When Ag₂In (R-3m) is calculated with PBEsol, the in-plane ρ0 × λ (⊥ c) is 8.120 10⁻¹⁶ Ω m² and the product of resistivity and electron mean free path along the c direction is 9.977 10⁻¹⁶ Ω m².

We ran PBEsol on IrNiCu₂ (P4mm) and found that its in-plane ρ0 × λ (⊥ c) is 6.087 10⁻¹⁶ Ω m² and its product of resistivity and electron mean free path along the c direction is 14.13 10⁻¹⁶ Ω m².

We ran PBEsol on Pt₂CoNi (I-4m2) (at the lattice parameters of Fe₂CoNi) and found that its in-plane ρ0 × λ (⊥ c) is 4.781 10⁻¹⁶ Ω m² and its product of resistivity and electron mean free path along the c direction is 6.463 10⁻¹⁶ Ω m².

We ran PBE on NiCuAl₂ (R3m) and found that its in-plane ρ0 × λ (⊥ c) is 9.961 10⁻¹⁶ Ω m² and its product of resistivity and electron mean free path along the c direction is 10.19 10⁻¹⁶ Ω m².

We ran WC on Li₂Pt (P6/mmm) and found that its in-plane ρ0 × λ (⊥ c) is 25.46 10⁻¹⁶ Ω m² and its product of resistivity and electron mean free path along the c direction is 6.683 10⁻¹⁶ Ω m².

We ran PBE on TaVN₂ (P3m1) and found that its in-plane ρ0 × λ (⊥ c) is 29.66 10⁻¹⁶ Ω m² and its product of resistivity and electron mean free path along the c direction is 18.62 10⁻¹⁶ Ω m².

When 1T-TiTe2 (P-3m1) (at 4 GPa) is calculated with PBE+D3(BJ), the in-plane ρ0 × λ (⊥ c) is 14.06 10⁻¹⁶ Ω m².

When TaC₂ (P6/mmm) is calculated with PBE, the in-plane ρ0 × λ (⊥ c) is 4.676 10⁻¹⁶ Ω m² and the product of resistivity and electron mean free path along the c direction is 4.423 10⁻¹⁶ Ω m².

We ran PBE on ZrAl₂ (P6/mmm) and found that its in-plane ρ0 × λ (⊥ c) is 21.66 10⁻¹⁶ Ω m² and its product of resistivity and electron mean free path along the c direction is 7.697 10⁻¹⁶ Ω m².

We ran r²SCAN on white tin (Sn) and found that its in-plane ρ0 × λ (⊥ c) is 8.251 10⁻¹⁶ Ω m² and its product of resistivity and electron mean free path along the c direction is 9.641 10⁻¹⁶ Ω m².

We ran PBEsol on TiAl3 (I4/mmm) (on the lattice of CuAl3) and found that its in-plane ρ0 × λ (⊥ c) is 13.85 10⁻¹⁶ Ω m² and its product of resistivity and electron mean free path along the c direction is 11.05 10⁻¹⁶ Ω m².

When ZrVN2 (P3m1) (on the lattice of NbVN2) is calculated with PBE, the in-plane ρ0 × λ (⊥ c) is 15.82 10⁻¹⁶ Ω m² and the product of resistivity and electron mean free path along the c direction is 7.016 10⁻¹⁶ Ω m².

When NiCuAl (I4mm) is calculated with PBEsol, the in-plane ρ0 × λ (⊥ c) is 7.194 10⁻¹⁶ Ω m² and the product of resistivity and electron mean free path along the c direction is 7.737 10⁻¹⁶ Ω m².

When NbSe₂ (R-3m) is calculated with PBE+D3(BJ), the in-plane ρ0 × λ (⊥ c) is 10.66 10⁻¹⁶ Ω m² and the product of resistivity and electron mean free path along the c direction is 37.57 10⁻¹⁶ Ω m².

We ran PBE on TaInS₂ (P-6m2) and found that its in-plane ρ0 × λ (⊥ c) is 18.15 10⁻¹⁶ Ω m² and its product of resistivity and electron mean free path along the c direction is 33.96 10⁻¹⁶ Ω m².

We ran PBE on ZrCd (P4/nmm) and found that its in-plane ρ0 × λ (⊥ c) is 11.59 10⁻¹⁶ Ω m² and its product of resistivity and electron mean free path along the c direction is 16.35 10⁻¹⁶ Ω m².

We ran PBEsol on LiPd (P-6m2) and found that its in-plane ρ0 × λ (⊥ c) is 7.628 10⁻¹⁶ Ω m² and its product of resistivity and electron mean free path along the c direction is 31.78 10⁻¹⁶ Ω m².

When HfMoC (P3m1) is calculated with PBE, the in-plane ρ0 × λ (⊥ c) is 19.75 10⁻¹⁶ Ω m² and the product of resistivity and electron mean free path along the c direction is 24.62 10⁻¹⁶ Ω m².

When CoRu (P4/nmm) (at the lattice parameters of CoFe) is calculated with PBEsol, the in-plane ρ0 × λ (⊥ c) is 3.512 10⁻¹⁶ Ω m² and the product of resistivity and electron mean free path along the c direction is 4.851 10⁻¹⁶ Ω m².

We ran PBEsol on hcp Ti (under 8 GPa) and found that its in-plane ρ0 × λ (⊥ c) is 11.95 10⁻¹⁶ Ω m² and its product of resistivity and electron mean free path along the c direction is 9.076 10⁻¹⁶ Ω m².

We ran PBE on PtAu₂ (I4/mmm) and found that its in-plane ρ0 × λ (⊥ c) is 8.129 10⁻¹⁶ Ω m² and its product of resistivity and electron mean free path along the c direction is 11.44 10⁻¹⁶ Ω m².

When NiAs-type PtBi (P6₃/mmc) is calculated with PBEsol, the in-plane ρ0 × λ (⊥ c) is 8.796 10⁻¹⁶ Ω m² and the product of resistivity and electron mean free path along the c direction is 11.98 10⁻¹⁶ Ω m².

We ran PBE on BiPd (P6₃/mmc) and found that its in-plane ρ0 × λ (⊥ c) is 9.970 10⁻¹⁶ Ω m² and its product of resistivity and electron mean free path along the c direction is 11.50 10⁻¹⁶ Ω m².

We ran PBE on TiMoGe (R3m) and found that its in-plane ρ0 × λ (⊥ c) is 10.11 10⁻¹⁶ Ω m² and its product of resistivity and electron mean free path along the c direction is 10.58 10⁻¹⁶ Ω m².

We ran PBE on Ir₂NiCu (P-6m2) and found that its in-plane ρ0 × λ (⊥ c) is 6.132 10⁻¹⁶ Ω m² and its product of resistivity and electron mean free path along the c direction is 12.06 10⁻¹⁶ Ω m².

We ran PBE on HfTaC₂ (R-3m) and found that its in-plane ρ0 × λ (⊥ c) is 10.55 10⁻¹⁶ Ω m² and its product of resistivity and electron mean free path along the c direction is 9.599 10⁻¹⁶ Ω m².

We ran PBE on TiNbC₂ (P4/mmm) and found that its in-plane ρ0 × λ (⊥ c) is 9.784 10⁻¹⁶ Ω m² and its product of resistivity and electron mean free path along the c direction is 9.344 10⁻¹⁶ Ω m².

We ran PBE on B2 NiAl (Pm-3m) and found that its in-plane ρ0 × λ (⊥ c) is 7.425 10⁻¹⁶ Ω m² and its product of resistivity and electron mean free path along the c direction is 7.405 10⁻¹⁶ Ω m².

We ran PBEsol on delta-AuSn (under 2 GPa) and found that its in-plane ρ0 × λ (⊥ c) is 10.25 10⁻¹⁶ Ω m² and its product of resistivity and electron mean free path along the c direction is 11.88 10⁻¹⁶ Ω m².

We ran PBEsol on Ag₂Sb (R-3m) and found that its in-plane ρ0 × λ (⊥ c) is 9.548 10⁻¹⁶ Ω m² and its product of resistivity and electron mean free path along the c direction is 14.72 10⁻¹⁶ Ω m².

When NbGa2 (P6/mmm) is calculated with PBEsol, the in-plane ρ0 × λ (⊥ c) is 14.72 10⁻¹⁶ Ω m² and the product of resistivity and electron mean free path along the c direction is 8.950 10⁻¹⁶ Ω m².

We ran PBEsol on WRuC (R3m) and found that its in-plane ρ0 × λ (⊥ c) is 8.293 10⁻¹⁶ Ω m² and its product of resistivity and electron mean free path along the c direction is 22.98 10⁻¹⁶ Ω m².